First-principles data

- ordered GaTe$_{0.125}$Se$_{0.625}$S$_{0.25}$ [P3m1]: HSE03 calculated largest eigenvalue gap in the neighborhood of the Fermi level 1.084 eV, calculated HOMO-LUMO energy gap ΔE$_{HL}$ 1.084 eV